formula & functional & remark & shortest Pd-C bond to the ligand that leaves, measured in the reactant before dissociation [Å] & longest palladium-carbon distance to the departing ligand in the reactant [Å] & summed Wiberg-Mayer bond order to the departing ligand & sum of Bader atomic charges over the leaving ligand in the reactant [e] & electronic dissociation energy to unrelaxed fragments [kJ mol⁻¹] \\
\hline
gas-phase reaction Pd(MeCp)2 → Pd(MeCp) + MeCp & PBE0-D3(BJ) & a ground state's spin is unsure & 2.358 & 2.370 & 0.89 & -0.25 & 278 \\
the gas-phase reaction Pd(MeCp)(allyl) → Pd(allyl) + MeCp & PBE0-D3(BJ) & - & 2.262 & 2.407 & 0.74 & -0.28 & 338 \\